Simulation summary

r2SCAN+rVV10 run on X2 oxyorthosilicate-structured Y2SiO5(001)–Rh(001) interface finished: metal–substrate distance = 2.03 Å
r2SCAN+rVV10 run on Pb-terminated tetragonal perovskite-structured PbTiO3(100)–Ni(001) interface finished: metal–substrate distance = 2.12 Å
r2SCAN+rVV10 run on olivine-structured Mg2SiO4(100)–Ni(001) interface finished: metal–substrate distance = 1.97 Å
r2SCAN+rVV10 run on K-terminated cubic perovskite-structured KMgF3(001)–Ce(001) interface finished: metal–substrate distance = 3.00 Å
r2SCAN+rVV10 run on Hf-terminated orthorhombic perovskite-structured SrHfO3(101)–Hf(0001) interface finished: metal–substrate distance = 2.21 Å
r2SCAN+rVV10 run on Ag(001) on TeO2(101) (paratellurite structure) finished: metal–substrate distance = 2.31 Å
r2SCAN+rVV10 run on Ti(0001) on MgO(110) (rock salt structure) finished: metal–substrate distance = 2.21 Å
r2SCAN+rVV10 run on orthorhombic perovskite-structured LaInO3(010)–Ru(0001) interface finished: metal–substrate distance = 1.89 Å